Simulation summary

According to PBEsol + Boltzmann transport with a constant mean free path, cubic Li2PdSb (space group No. 216) (at the r2SCAN equilibrium geometry) (remark: the same calculation in r2SCAN missed its lab check) has an ordinary low-field Hall coefficient R_H at 295 K (negative for electrons) of 2.47 ×10⁻¹⁰ m³/C. According to r2SCAN + Boltzmann transport with electron-phonon scattering, monoclinic Hf2NiP (space group No. 11) (short axis b, intermediate axis a, long axis c) (remark: this method missed its lab check on Hall coefficients for a constant mean free path; so anisotropic that a polycrystal's value can lie far from the mean) has an orientation-averaged normal Hall coefficient at 295 K (low field, negative for n-type conduction) of 3.28 ×10⁻¹⁰ m³/C and a phonon-limited μ_H at 295 K (from directional averages) of 8.7 cm²/(V s). At the LAK + Boltzmann transport with a constant mean free path level, tetragonal BiO2Y2 (space group No. 139) (at the r2SCAN equilibrium geometry) (remark: the same calculation in r2SCAN missed its lab check; may not be converged; so anisotropic that a polycrystal's value can lie far from the mean; numerically unsure, as it hardly conducts in one direction) shows an ordinary Hall coefficient R_0 at 295 K in a weak field parallel to a (negative for electron-like carriers) of -4.27 ×10⁻¹⁰ m³/C, an ordinary Hall coefficient R_0 in the low-field limit (T = 295 K, H ∥ c, negative for electrons) of 0.008 ×10⁻¹⁰ m³/C and an orientation-averaged normal Hall coefficient at 295 K (low field, negative for n-type conduction) of -2.84 ×10⁻¹⁰ m³/C. According to r2SCAN + Boltzmann transport with electron-phonon scattering, CsCl-type LuZn (remark: this method missed its lab check on Hall coefficients for a constant mean free path; may not be converged) has an ordinary low-field Hall coefficient R_H at 295 K (negative for electrons) of -0.093 ×10⁻¹⁰ m³/C and a phonon-limited Hall mobility μ_H at 295 K of 0.47 cm²/(V s). At the r2SCAN+SOC + Boltzmann transport with a constant relaxation time level, Na2Li5Sn4 (space group R-3m) (r2SCAN structure) (remark: the same calculation in r2SCAN missed its lab check on Hall coefficients for a constant mean free path; so anisotropic that a polycrystal's value can lie far from the mean; numerically unsure, as it hardly conducts in one direction) shows an ordinary Hall coefficient R_0 at 295 K in a weak field parallel to a (negative for electron-like carriers) of -1.16 ×10⁻¹⁰ m³/C, an ordinary Hall coefficient R_0 in the low-field limit (T = 295 K, H ∥ c, negative for electrons) of -2.09 ×10⁻¹⁰ m³/C and an orientation-averaged normal Hall coefficient at 295 K (low field, negative for n-type conduction) of -1.47 ×10⁻¹⁰ m³/C. At the LAK + Boltzmann transport with a constant relaxation time level, cubic IrMo3 (space group No. 223) (at the r2SCAN equilibrium geometry) (remark: the same calculation in r2SCAN missed its lab check on Hall coefficients for a constant mean free path; the lattice has imaginary phonons at 295 K in one or more functionals; the mean Hall coefficient's sign depends on the scattering that is assumed) shows an ordinary low-field Hall coefficient R_H at 295 K (negative for electrons) of -2.13 ×10⁻¹⁰ m³/C. According to r2SCAN+SOC + Boltzmann transport with a constant relaxation time, hexagonal LuPdSn (space group No. 189) (at the r2SCAN equilibrium geometry) (remark: the same calculation in r2SCAN missed its lab check on Hall coefficients for a constant mean free path; so anisotropic that a polycrystal's value can lie far from the mean) has an ordinary Hall coefficient R_0 at 295 K in a weak field parallel to a (negative for electron-like carriers) of 0.997 ×10⁻¹⁰ m³/C, an ordinary Hall coefficient R_0 in the low-field limit (T = 295 K, H ∥ c, negative for electrons) of 31.4 ×10⁻¹⁰ m³/C and an orientation-averaged normal Hall coefficient at 295 K (low field, negative for n-type conduction) of 11.1 ×10⁻¹⁰ m³/C. According to LAK + Boltzmann transport with a constant mean free path, LiPd (space group P-6m2) (r2SCAN structure) (remark: the same calculation in r2SCAN missed its lab check; so anisotropic that a polycrystal's value can lie far from the mean) has an ordinary Hall coefficient R_0 at 295 K in a weak field parallel to a (negative for electron-like carriers) of -2.30 ×10⁻¹⁰ m³/C, an ordinary Hall coefficient R_0 in the low-field limit (T = 295 K, H ∥ c, negative for electrons) of -1.43 ×10⁻¹⁰ m³/C and an orientation-averaged normal Hall coefficient at 295 K (low field, negative for n-type conduction) of -2.01 ×10⁻¹⁰ m³/C.